First-principles data

ZrTiSi in Fmmm by DFT (PBEsol) -> heat of formation -0.75 eV/atom
trigonal ordered LiSe<sub>0.75</sub>S<sub>0.25</sub> in P3m1 by HSE06 hybrid DFT -> heat of formation -0.98 eV/atom
L12 PtPd<sub>3</sub> by MS0 -> heat of formation -0.03 eV/atom
tetragonal Cu1 Ga2 Ta1 in P4/mmm by BLYP -> heat of formation -0.02 eV/atom
tetragonal Fe1 Pt4 in I4/m by BLYP (remark: doubtful: it includes the strain energy of another functional's geometry) -> heat of formation -0.09 eV/atom
trigonal Ag2 Pt3 in P-3m1 by DFT (PBEsol) -> heat of formation -0.01 eV/atom
In3Al2P2As3 in R3m by PET-OMat-S+D3(BJ) (machine-learned potential) -> heat of formation -0.26 eV/atom
ScTiNi2 in P4/mmm by PET-OMat-S (machine-learned potential) -> heat of formation -0.44 eV/atom
monoclinic O8 Zn2 Zr3 in C2/m by r2SCAN meta-GGA -> heat of formation -2.90 eV/atom
MgPbCdZnTe4 in P2/m by DFT (PBEsol) -> heat of formation -0.35 eV/atom
PbC2N2S2 in C2/c by DFT (PBEsol) -> heat of formation 0.12 eV/atom [measured: formation enthalpy = 115.06 kJ/mol]
triclinic Al1 As6 B2 Ga1 In2 in P1 by DFT-LDA (remark: doubtful: it includes the strain energy of another functional's geometry) -> heat of formation -0.09 eV/atom
trigonal Ag2 Ba1 Te2 in P-3m1 by DFT-LDA (remark: doubtful: it includes the strain energy of another functional's geometry) -> heat of formation -0.68 eV/atom
rhombohedral C2 K2 Mg1 O6 in R-3m by DFT-LDA (remark: doubtful: it includes the strain energy of another functional's geometry) -> heat of formation -2.19 eV/atom
tetragonal Cd1 Mg1 Te4 Zn2 in I-42m by PBEsol+D3(BJ) (remark: doubtful: it includes the strain energy of another functional's geometry) -> heat of formation -0.38 eV/atom
hexagonal Al1 Ga1 N3 Sc1 in P6<sub>3</sub>mc by DFT (PBEsol) -> heat of formation -1.19 eV/atom
TiRh5 in Cmmm by r2SCAN+SOC -> heat of formation -0.44 eV/atom
BaSr3Sn4O12 in P4/mmm by DFT (PBEsol) -> heat of formation -2.28 eV/atom
InGa3P2Sb2 in P-4m2 by DFT-LDA -> heat of formation -0.17 eV/atom
rhombohedral Be3 S2 Se2 Zn1 in R3m by WC (remark: doubtful: it includes the strain energy of another functional's geometry) -> heat of formation -0.87 eV/atom
cubic Nb1 Ru1 V1 W1 in F-43m by OFR2 -> heat of formation -0.09 eV/atom
GeBiTe3 in R-3 by r2SCAN+D3(BJ)-ATM -> heat of formation -0.19 eV/atom
Pd4Zn2GaSn in P4/mmm by HSE06 hybrid DFT -> heat of formation -0.70 eV/atom
K3H3BrCl2I3 in P1 by MACE-MPA-0 (machine-learned potential) -> heat of formation -1.10 eV/atom